DFT results

Task: estimate the rev-vdW-DF2 result for CH3CH(CH3)NH2 adsorbed on Al-terminated Ni2Al3(10-11).
Answer: ΔZPE_ads 0.06 eV, net Bader charge of the adsorbate -0.13 e, adsorption-induced work function shift Δφ for a surface area of 1.21 nm² per adsorbate -0.77 eV and highest unscaled harmonic adsorbate frequency ω_max 3334 cm-1

Task: estimate the rev-vdW-DF2 result for MeCpH on Rh(100) (MeCpH: 1-methylcyclopentadiene).
Answer: ΔZPE_ads -0.03 eV, net Bader charge of the adsorbate -0.12 e, adsorption-induced work function shift Δφ for a surface area of 1.16 nm² per adsorbate -0.90 eV and highest unscaled harmonic adsorbate frequency ω_max 3081 cm-1